DFT results

compound & symmetry & system & functional & remark & γ$_{surf}$ [J/m2] & lab value \\
\hline
WMo$_{2}$ & #69 & (1 0 0) surface, 6.3 Å thin film & DFT-PBE & doubtful: it includes the strain energy of another functional's geometry & 3.47 & - \\
L12 Fe$_{3}$Ge & - & (1 1 1) surface, 6.2 Å thin film & DFT-PBEsol & - & 1.83 & - \\
ZrC & R3m & (11-20) surface, 9.9 Å film & DFT-PBE & - & 2.06 & ZrC (Fm-3m): mean surface energy 0.9 J/m² \\
BeZnO2 & P3m1 & (11-20) surface, 7.4 Å film & SevenNet-l3i5 (machine-learned potential) & - & 0.47 & - \\